First-principles data

DFT-r2SCAN run on Ni-Zn-Ga-Sn compound Ni8Zn3Ga3Sn10 [R3m] finished: ρ = 8.02 g/cc, decomposition energy (negative if stable) = 39 meV per atom, cohesive energy per atom = 3.63 eV/atom, density of states at the Fermi level = 0.34 per eV per atom
r²SCAN+U, scaled to measurement run on Li2CaGeO4 [I-42m] finished: Mn²⁺ emission energy (r2SCAN+U) = 2.29 eV
DFT-HSE06 run on KLiCuPO4 [P21212] finished: net magnetization = 0.00 Bohr magnetons per atom
DFT (LDA) run on vanadium palladium carbide (V4Pd2C3) [P-3m1] finished: net magnetization = 0.00 Bohr magnetons per atom
r²SCAN+U run on Li2Mg3HfW2O12 [R3] finished: E_form = -2.77 eV/atom
DFT-r2SCAN run on BaCrO3 [Pnma] finished: ρ = 4.84 g/cc, decomposition energy (negative if stable) = 59 meV per atom, cohesive energy per atom = 5.45 eV/atom
DFT-HSE06 run on SbAsO4 [C2221] finished: net magnetization = 0.00 Bohr magnetons per atom
DFT-r2SCAN run on ordered Hf0.5Ti0.5C [R-3m] finished: shear modulus of elasticity = 189 GPa, modulus of elasticity = 453 GPa
DFT-r2SCAN run on Pd3Al4Ge [R3m] finished: bulk modulus B0 = 131 GPa
r²SCAN+rVV10 run on Sr4LaAsSe4(100) surface [I4/m] finished: specific surface energy = 0.70 J/m²
HSEsol run on spinel CdAl2S4 [Fd-3m] finished: E_form = -1.14 eV/atom
DFT-r2SCAN run on Ti-V-Tc compound Ti2V3Tc4 [P-3m1] finished: shear modulus of elasticity = 112 GPa, modulus of elasticity = 289 GPa